Relaxed structures from a DFT study of As on O's site at the threading edge (a-type) dislocation in ZnO (P63mc)

They can include metastable forms and reference structures, such as a clean host or a free molecule. Learned potentials proposed many of the starting structures, and made any amorphous part.

The defect in the dipole's cell (AsO339Zn340, charge -1), relaxed in r2SCAN:
680
Lattice="27.3351 0 0 1.646 28.0585 -0.0001 0 0 10.4225" pbc="T T T"
Zn 2.568 0.539 0
Zn 5.994 0.678 0.003
Zn 9.383 0.663 0.003
Zn 7.689 3.446 -0.001
Zn 6.223 9.197 0.009
Zn 9.134 9.193 0.011
Zn 10.755 11.951 0
Zn 7.678 12.089 0.009
Zn 12.305 14.743 0
Zn 6.111 14.888 0.003
Zn 9.237 14.893 0.008
Zn 13.874 17.553 0
Zn 7.669 17.742 0.007
Zn 10.8 17.695 0.008
Zn 6.066 20.533 0.001
Zn 9.26 20.544 0.008
Zn 12.43 20.479 0.006
Zn 25.152 22.989 0.014
Zn 7.657 23.3 0.003
Zn 10.963 23.274 0.003
Zn 2.546 25.858 0.004
Zn 12.698 25.947 0.001
Zn 5.954 25.991 0.002
Zn 9.327 26.02 0.004
O 24.153 19.729 1.748
O 6.214 9.234 1.948
O 22.88 11.257 1.946
O 25.965 11.389 1.945
O 1.644 11.645 1.948
O 21.311 14.057 1.922
O 24.391 14.152 1.916
O 18.296 14.276 1.946
O 27.393 14.444 1.927
O 3.048 14.714 1.948
O 22.81 16.825 1.869
O 19.846 17.068 1.914
O 25.837 17.215 1.898
O 16.878 17.358 1.948
O 1.504 17.482 1.932
O 21.417 19.911 1.87
O 18.537 20.194 1.934
O 27.215 20.216 1.895
O 28.366 23.083 1.948
O 19.588 0.203 1.978
O 22.994 0.194 1.989
O 16.218 0.278 1.985
O 26.462 0.347 1.981
O 2.57 0.517 1.989
O 12.792 0.478 1.989
O 5.996 0.671 1.996
O 9.379 0.658 1.996
O 17.937 2.933 1.982
O 21.309 2.885 1.983
O 24.693 2.928 1.982
O 0.797 3.077 1.983
O 14.554 3.052 1.986
O 4.248 3.28 1.993
O 11.124 3.269 1.994
O 7.689 3.467 2.009
O 19.654 5.629 1.978
O 22.983 5.622 1.975
O 16.32 5.715 1.979
O 26.335 5.696 1.975
O 2.403 5.868 1.978
O 12.956 5.876 1.983
O 5.863 6.172 1.996
O 9.51 6.17 1.998
O 21.325 8.417 1.964
O 18.145 8.481 1.967
O 24.512 8.457 1.961
O 15.021 8.646 1.97
O 27.66 8.603 1.96
O 3.374 8.844 1.957
O 11.986 8.858 1.964
O 9.148 9.236 1.951
O 19.771 11.275 1.952
O 16.718 11.463 1.961
O 13.71 11.687 1.963
O 4.594 11.956 1.95
O 10.766 11.971 1.957
O 7.682 12.103 1.961
O 15.301 14.522 1.958
O 12.314 14.755 1.963
O 6.118 14.892 1.963
O 9.245 14.9 1.968
O 13.872 17.56 1.964
O 4.558 17.681 1.96
O 7.681 17.743 1.97
O 10.804 17.699 1.971
O 2.935 20.447 1.956
O 15.522 20.359 1.959
O 6.087 20.535 1.967
O 9.264 20.543 1.973
O 12.422 20.48 1.97
O 20.872 22.772 1.956
O 17.555 22.998 1.96
O 4.36 23.24 1.97
O 14.249 23.168 1.973
O 7.662 23.293 1.979
O 10.955 23.268 1.979
O 19.512 25.559 1.985
O 22.87 25.573 1.968
O 26.429 25.693 1.965
O 2.542 25.832 1.987
O 16.082 25.765 1.981
O 12.688 25.939 1.986
O 5.957 25.978 1.987
O 9.326 26.011 1.989
As 24.506 22.56 2.232
Zn 24.443 16.008 2.529
Zn 22.813 18.649 2.514
Zn 19.897 18.917 2.531
Zn 25.734 19.1 2.536
Zn 19.61 2.066 2.605
Zn 23.009 2.07 2.605
Zn 16.222 2.154 2.604
Zn 26.445 2.22 2.603
Zn 2.563 2.397 2.606
Zn 12.794 2.358 2.607
Zn 9.366 2.548 2.611
Zn 6.006 2.56 2.611
Zn 17.969 4.799 2.606
Zn 21.318 4.753 2.605
Zn 24.673 4.799 2.603
Zn 0.734 4.945 2.603
Zn 14.606 4.922 2.606
Zn 4.183 5.149 2.609
Zn 11.183 5.14 2.611
Zn 7.686 5.369 2.614
Zn 19.719 7.492 2.607
Zn 22.93 7.487 2.603
Zn 16.535 7.567 2.61
Zn 26.128 7.554 2.602
Zn 1.931 7.687 2.603
Zn 13.427 7.697 2.609
Zn 4.948 7.88 2.607
Zn 10.415 7.881 2.609
Zn 18.189 10.335 2.604
Zn 21.323 10.275 2.597
Zn 24.464 10.315 2.594
Zn 15.136 10.5 2.606
Zn 27.556 10.458 2.595
Zn 3.232 10.692 2.595
Zn 12.13 10.707 2.601
Zn 6.175 11.061 2.616
Zn 9.189 11.063 2.619
Zn 19.744 13.122 2.589
Zn 22.885 13.112 2.576
Zn 25.984 13.243 2.575
Zn 16.716 13.318 2.595
Zn 1.641 13.5 2.584
Zn 13.723 13.543 2.6
Zn 4.633 13.794 2.606
Zn 10.734 13.81 2.613
Zn 7.682 13.936 2.62
Zn 21.272 15.893 2.557
Zn 18.271 16.129 2.581
Zn 27.411 16.3 2.568
Zn 15.305 16.38 2.596
Zn 3.083 16.56 2.595
Zn 12.294 16.603 2.61
Zn 6.134 16.738 2.612
Zn 9.229 16.746 2.617
Zn 16.98 19.214 2.591
Zn 1.451 19.327 2.578
Zn 13.94 19.414 2.602
Zn 4.529 19.535 2.603
Zn 7.675 19.598 2.61
Zn 10.827 19.553 2.61
Zn 22.355 21.522 2.581
Zn 19.168 21.973 2.559
Zn 26.815 22.01 2.588
Zn 15.872 22.196 2.581
Zn 2.726 22.302 2.575
Zn 12.584 22.335 2.598
Zn 6.018 22.395 2.598
Zn 9.302 22.403 2.604
Zn 21.217 24.617 2.566
Zn 17.756 24.853 2.585
Zn 24.68 24.882 2.609
Zn 28.173 24.946 2.577
Zn 14.349 25.033 2.597
Zn 4.279 25.104 2.598
Zn 10.991 25.135 2.605
Zn 7.647 25.16 2.605
Zn 19.54 27.434 2.595
Zn 22.922 27.424 2.603
Zn 16.108 27.639 2.6
Zn 26.413 27.558 2.594
Zn 2.527 27.709 2.6
Zn 12.693 27.817 2.606
Zn 5.96 27.855 2.606
Zn 9.33 27.886 2.611
Zn 7.68 8.371 2.793
O 19.736 13.109 4.548
O 22.888 13.098 4.538
O 25.998 13.232 4.538
O 21.268 15.877 4.508
O 24.458 15.984 4.489
O 18.246 16.096 4.541
O 27.381 16.332 4.54
O 22.826 18.641 4.455
O 19.836 18.854 4.483
O 25.649 19.188 4.519
O 1.411 19.35 4.548
O 19.615 2.066 4.594
O 23.008 2.086 4.592
O 16.222 2.169 4.593
O 26.449 2.258 4.588
O 2.568 2.428 4.595
O 12.793 2.376 4.597
O 9.37 2.55 4.604
O 6.004 2.565 4.604
O 17.972 4.805 4.587
O 21.317 4.764 4.584
O 24.671 4.816 4.583
O 14.608 4.934 4.589
O 0.735 4.97 4.584
O 4.19 5.171 4.595
O 11.178 5.154 4.598
O 7.688 5.327 4.615
O 19.719 7.494 4.573
O 22.928 7.49 4.57
O 16.537 7.565 4.574
O 26.126 7.558 4.567
O 1.93 7.694 4.563
O 13.431 7.694 4.571
O 4.937 7.883 4.561
O 10.425 7.878 4.564
O 7.679 8.053 4.626
O 18.183 10.326 4.566
O 21.321 10.269 4.561
O 24.468 10.309 4.557
O 15.125 10.486 4.57
O 27.564 10.451 4.558
O 3.237 10.697 4.56
O 12.12 10.703 4.568
O 6.195 11.012 4.562
O 9.166 11.01 4.566
O 16.696 13.297 4.56
O 1.643 13.506 4.553
O 13.705 13.529 4.569
O 4.644 13.776 4.563
O 10.714 13.787 4.571
O 7.68 13.912 4.571
O 15.289 16.364 4.565
O 3.075 16.558 4.559
O 12.281 16.588 4.575
O 6.132 16.725 4.572
O 9.221 16.732 4.577
O 16.969 19.2 4.559
O 13.935 19.404 4.574
O 4.519 19.527 4.572
O 10.824 19.545 4.58
O 7.672 19.591 4.58
O 22.378 21.402 4.593
O 19.189 21.963 4.575
O 26.9 22.126 4.587
O 15.873 22.198 4.578
O 2.77 22.307 4.561
O 12.584 22.336 4.585
O 6.035 22.396 4.58
O 9.307 22.405 4.586
O 21.217 24.611 4.593
O 17.755 24.864 4.585
O 24.77 24.936 4.636
O 14.349 25.046 4.589
O 28.225 25.006 4.573
O 4.296 25.125 4.587
O 10.993 25.146 4.592
O 7.653 25.173 4.591
O 19.541 27.443 4.595
O 22.943 27.397 4.6
O 26.427 27.613 4.583
O 16.107 27.657 4.593
O 2.54 27.754 4.59
O 12.694 27.83 4.597
O 5.964 27.875 4.596
O 9.331 27.9 4.599
Zn 22.837 16.855 5.121
Zn 25.76 17.315 5.129
Zn 21.378 19.785 5.142
Zn 23.996 20.111 5.108
Zn 25.243 23.075 5.071
Zn 19.611 0.179 5.213
Zn 22.993 0.19 5.2
Zn 16.229 0.281 5.207
Zn 26.468 0.382 5.212
Zn 2.576 0.547 5.212
Zn 12.797 0.492 5.211
Zn 5.997 0.681 5.215
Zn 9.383 0.664 5.215
Zn 17.944 2.932 5.21
Zn 21.309 2.889 5.208
Zn 24.688 2.94 5.204
Zn 0.799 3.103 5.206
Zn 14.558 3.062 5.207
Zn 4.254 3.306 5.207
Zn 11.123 3.286 5.207
Zn 7.69 3.448 5.212
Zn 19.655 5.631 5.204
Zn 22.983 5.628 5.202
Zn 16.319 5.713 5.2
Zn 26.337 5.703 5.194
Zn 2.42 5.881 5.181
Zn 12.941 5.878 5.186
Zn 5.909 6.215 5.163
Zn 9.465 6.204 5.165
Zn 21.326 8.417 5.205
Zn 18.148 8.474 5.208
Zn 24.51 8.457 5.201
Zn 15.027 8.633 5.208
Zn 27.654 8.6 5.2
Zn 3.359 8.849 5.202
Zn 11.999 8.851 5.207
Zn 6.224 9.197 5.22
Zn 9.135 9.193 5.223
Zn 19.771 11.272 5.204
Zn 22.883 11.259 5.196
Zn 25.966 11.393 5.193
Zn 16.714 11.451 5.205
Zn 1.634 11.656 5.195
Zn 13.709 11.677 5.207
Zn 4.599 11.943 5.206
Zn 10.755 11.951 5.212
Zn 7.679 12.089 5.222
Zn 21.318 14.061 5.188
Zn 24.399 14.167 5.173
Zn 18.289 14.26 5.192
Zn 15.295 14.512 5.201
Zn 27.375 14.481 5.177
Zn 3.043 14.716 5.2
Zn 12.304 14.743 5.212
Zn 6.113 14.887 5.216
Zn 9.238 14.893 5.22
Zn 19.847 17.039 5.172
Zn 16.883 17.348 5.192
Zn 1.47 17.504 5.193
Zn 13.871 17.553 5.212
Zn 4.541 17.678 5.211
Zn 7.671 17.741 5.22
Zn 10.799 17.695 5.221
Zn 18.565 20.172 5.189
Zn 27.127 20.273 5.183
Zn 2.898 20.449 5.2
Zn 15.534 20.357 5.209
Zn 6.071 20.535 5.216
Zn 9.261 20.545 5.22
Zn 12.427 20.48 5.218
Zn 21.013 22.712 5.19
Zn 17.603 22.99 5.2
Zn 28.444 23.147 5.223
Zn 14.268 23.174 5.21
Zn 4.372 23.252 5.212
Zn 7.666 23.303 5.216
Zn 10.964 23.276 5.216
Zn 19.542 25.542 5.196
Zn 22.931 25.477 5.204
Zn 26.489 25.749 5.232
Zn 16.098 25.772 5.206
Zn 2.561 25.874 5.206
Zn 12.696 25.949 5.213
Zn 5.961 25.996 5.214
Zn 9.33 26.023 5.216
O 25.069 22.941 6.973
O 21.319 14.073 7.138
O 24.389 14.174 7.129
O 27.367 14.494 7.146
O 22.831 16.855 7.062
O 19.839 17.046 7.125
O 25.761 17.322 7.1
O 21.363 19.825 7.076
O 18.539 20.185 7.148
O 24.015 20.161 7.068
O 27.12 20.3 7.134
O 19.623 0.151 7.202
O 22.997 0.173 7.193
O 16.232 0.262 7.199
O 26.458 0.343 7.199
O 2.574 0.523 7.201
O 12.798 0.473 7.201
O 5.998 0.672 7.208
O 9.382 0.657 7.208
O 17.95 2.913 7.197
O 21.31 2.874 7.195
O 24.689 2.922 7.194
O 14.561 3.045 7.199
O 0.795 3.076 7.197
O 4.249 3.284 7.205
O 11.127 3.266 7.206
O 7.69 3.468 7.221
O 19.656 5.625 7.19
O 22.982 5.62 7.188
O 16.326 5.707 7.192
O 26.333 5.697 7.187
O 2.402 5.871 7.19
O 12.959 5.872 7.195
O 5.863 6.176 7.208
O 9.512 6.168 7.209
O 21.325 8.418 7.176
O 18.147 8.48 7.18
O 24.511 8.46 7.173
O 15.022 8.641 7.182
O 27.657 8.609 7.173
O 3.37 8.853 7.17
O 11.986 8.856 7.176
O 6.211 9.24 7.159
O 9.147 9.236 7.162
O 19.774 11.28 7.165
O 22.881 11.264 7.157
O 25.961 11.401 7.157
O 16.717 11.458 7.173
O 1.633 11.666 7.163
O 13.71 11.685 7.175
O 4.588 11.965 7.163
O 10.765 11.971 7.169
O 7.679 12.104 7.173
O 18.293 14.266 7.155
O 15.301 14.521 7.17
O 3.033 14.734 7.162
O 12.312 14.755 7.175
O 6.11 14.894 7.176
O 9.241 14.9 7.18
O 16.878 17.355 7.161
O 1.462 17.526 7.153
O 13.87 17.561 7.176
O 4.538 17.682 7.173
O 7.671 17.742 7.183
O 10.8 17.699 7.183
O 2.899 20.447 7.163
O 15.521 20.36 7.171
O 6.071 20.53 7.182
O 9.258 20.541 7.186
O 12.421 20.48 7.182
O 21.012 22.711 7.188
O 17.602 22.981 7.183
O 28.392 23.115 7.188
O 4.36 23.236 7.187
O 14.265 23.164 7.188
O 7.663 23.291 7.192
O 10.96 23.266 7.193
O 22.938 25.443 7.201
O 19.54 25.526 7.193
O 26.47 25.679 7.206
O 2.563 25.847 7.19
O 16.095 25.755 7.194
O 12.694 25.936 7.198
O 5.963 25.979 7.198
O 9.329 26.01 7.201
Zn 22.831 18.67 7.66
Zn 25.609 19.211 7.707
Zn 22.468 21.395 7.707
Zn 26.685 22.15 7.673
Zn 24.745 24.691 7.705
Zn 19.623 2.029 7.814
Zn 16.228 2.142 7.816
Zn 23.006 2.05 7.811
Zn 26.442 2.217 7.816
Zn 2.564 2.401 7.819
Zn 12.797 2.354 7.819
Zn 9.367 2.547 7.823
Zn 6.006 2.561 7.823
Zn 21.318 4.744 7.816
Zn 17.975 4.784 7.817
Zn 24.671 4.795 7.813
Zn 0.733 4.947 7.815
Zn 14.61 4.917 7.817
Zn 11.184 5.138 7.823
Zn 4.183 5.153 7.822
Zn 7.686 5.37 7.826
Zn 19.721 7.489 7.818
Zn 22.93 7.486 7.815
Zn 16.538 7.562 7.821
Zn 26.127 7.555 7.813
Zn 1.929 7.691 7.815
Zn 13.427 7.694 7.82
Zn 4.945 7.885 7.817
Zn 10.413 7.88 7.821
Zn 18.192 10.335 7.816
Zn 21.326 10.277 7.809
Zn 24.464 10.319 7.806
Zn 15.135 10.496 7.818
Zn 27.553 10.465 7.806
Zn 3.222 10.704 7.805
Zn 12.128 10.707 7.813
Zn 6.168 11.067 7.828
Zn 9.186 11.064 7.831
Zn 19.752 13.129 7.8
Zn 22.888 13.118 7.787
Zn 16.713 13.312 7.808
Zn 25.98 13.257 7.786
Zn 1.617 13.528 7.794
Zn 13.721 13.542 7.811
Zn 4.617 13.806 7.817
Zn 10.73 13.811 7.824
Zn 7.675 13.939 7.831
Zn 21.293 15.914 7.771
Zn 24.441 16.023 7.759
Zn 18.263 16.113 7.793
Zn 15.302 16.379 7.807
Zn 27.344 16.367 7.77
Zn 3.042 16.585 7.806
Zn 12.291 16.603 7.821
Zn 6.117 16.742 7.823
Zn 9.222 16.747 7.828
Zn 19.86 18.879 7.785
Zn 16.975 19.213 7.801
Zn 1.368 19.385 7.79
Zn 13.939 19.416 7.815
Zn 4.499 19.538 7.809
Zn 7.664 19.598 7.821
Zn 10.824 19.554 7.822
Zn 19.236 21.947 7.762
Zn 15.898 22.194 7.791
Zn 2.723 22.298 7.802
Zn 12.593 22.335 7.809
Zn 6.019 22.392 7.812
Zn 9.305 22.402 7.816
Zn 21.229 24.58 7.799
Zn 17.769 24.842 7.8
Zn 14.356 25.031 7.81
Zn 28.213 24.966 7.81
Zn 4.286 25.104 7.81
Zn 10.995 25.134 7.818
Zn 7.65 25.159 7.818
Zn 22.963 27.333 7.805
Zn 19.552 27.409 7.808
Zn 26.406 27.541 7.815
Zn 16.115 27.632 7.812
Zn 2.532 27.718 7.815
Zn 12.696 27.815 7.818
Zn 5.962 27.856 7.819
Zn 9.331 27.886 7.823
Zn 7.677 8.376 8.004
O 22.829 18.645 9.594
O 22.891 13.101 9.747
O 25.996 13.237 9.747
O 21.29 15.891 9.72
O 24.457 15.999 9.712
O 27.374 16.337 9.736
O 19.878 18.878 9.737
O 25.673 19.17 9.662
O 22.476 21.439 9.695
O 26.753 22.148 9.684
O 24.759 24.762 9.714
O 19.621 2.052 9.801
O 23.008 2.079 9.8
O 16.225 2.164 9.803
O 26.442 2.24 9.801
O 2.564 2.421 9.807
O 12.794 2.374 9.808
O 9.37 2.548 9.816
O 6.002 2.563 9.815
O 17.975 4.8 9.797
O 21.317 4.761 9.795
O 24.671 4.814 9.793
O 14.609 4.933 9.8
O 0.733 4.963 9.796
O 4.188 5.168 9.807
O 11.179 5.154 9.81
O 7.687 5.327 9.826
O 19.72 7.493 9.784
O 22.929 7.49 9.781
O 16.539 7.564 9.785
O 26.126 7.558 9.778
O 1.928 7.692 9.775
O 13.431 7.694 9.782
O 4.936 7.883 9.771
O 10.425 7.878 9.776
O 7.678 8.054 9.836
O 18.185 10.329 9.778
O 21.323 10.271 9.772
O 24.468 10.311 9.768
O 15.127 10.487 9.782
O 27.563 10.453 9.768
O 3.235 10.698 9.77
O 12.12 10.703 9.779
O 6.194 11.012 9.774
O 9.166 11.01 9.777
O 19.742 13.116 9.759
O 16.701 13.301 9.773
O 1.641 13.508 9.761
O 13.707 13.53 9.779
O 4.641 13.779 9.774
O 10.715 13.788 9.782
O 7.679 13.912 9.782
O 18.26 16.104 9.754
O 15.296 16.366 9.776
O 3.065 16.565 9.769
O 12.283 16.589 9.786
O 6.129 16.727 9.783
O 9.221 16.733 9.788
O 16.985 19.202 9.77
O 1.392 19.368 9.756
O 13.942 19.405 9.786
O 4.511 19.529 9.779
O 10.825 19.546 9.791
O 7.67 19.592 9.79
O 19.217 21.961 9.771
O 15.884 22.196 9.786
O 2.728 22.303 9.789
O 12.586 22.336 9.795
O 6.02 22.397 9.794
O 9.303 22.405 9.797
O 21.229 24.599 9.808
O 17.764 24.863 9.796
O 14.352 25.045 9.8
O 28.207 24.988 9.806
O 4.285 25.121 9.8
O 10.992 25.145 9.803
O 7.649 25.171 9.803
O 19.548 27.433 9.802
O 22.963 27.363 9.799
O 26.405 27.571 9.805
O 2.532 27.74 9.804
O 16.111 27.654 9.803
O 12.695 27.829 9.808
O 5.96 27.871 9.808
O 9.33 27.898 9.81
Zn 21.448 19.825 10.344
Zn 24.03 20.072 10.319
Zn 19.628 0.158 10.412
Zn 22.987 0.19 10.419
Zn 16.237 0.275 10.416
Zn 26.451 0.358 10.417
Zn 12.8 0.489 10.421
Zn 17.951 2.924 10.417
Zn 21.309 2.886 10.418
Zn 24.687 2.937 10.414
Zn 0.792 3.094 10.416
Zn 14.561 3.059 10.417
Zn 4.25 3.302 10.417
Zn 11.124 3.284 10.417
Zn 19.655 5.63 10.415
Zn 22.983 5.627 10.412
Zn 16.322 5.71 10.41
Zn 26.336 5.703 10.405
Zn 2.417 5.878 10.392
Zn 12.942 5.876 10.397
Zn 5.907 6.213 10.373
Zn 9.466 6.203 10.376
Zn 21.326 8.418 10.415
Zn 18.149 8.476 10.417
Zn 24.51 8.458 10.411
Zn 15.029 8.632 10.418
Zn 27.653 8.602 10.41
Zn 3.357 8.849 10.411
Zn 11.999 8.851 10.418
Zn 19.774 11.277 10.413
Zn 22.885 11.263 10.408
Zn 25.966 11.399 10.404
Zn 16.716 11.453 10.416
Zn 1.633 11.659 10.402
Zn 13.71 11.677 10.417
Zn 4.597 11.945 10.415
Zn 21.326 14.073 10.394
Zn 24.399 14.178 10.385
Zn 18.294 14.265 10.405
Zn 15.297 14.513 10.412
Zn 27.373 14.491 10.381
Zn 3.038 14.722 10.408
Zn 22.846 16.898 10.356
Zn 19.864 17.046 10.383
Zn 16.89 17.35 10.404
Zn 25.764 17.336 10.36
Zn 1.455 17.517 10.393
Zn 4.536 17.679 10.42
Zn 18.578 20.183 10.399
Zn 27.09 20.303 10.366
Zn 2.887 20.441 10.416
Zn 15.544 20.356 10.42
Zn 21.061 22.689 10.392
Zn 17.623 22.984 10.4
Zn 28.354 23.103 10.387
Zn 4.346 23.246 10.418
Zn 14.275 23.171 10.418
Zn 22.972 25.44 10.404
Zn 19.555 25.533 10.415
Zn 26.424 25.685 10.396
Zn 16.104 25.768 10.418
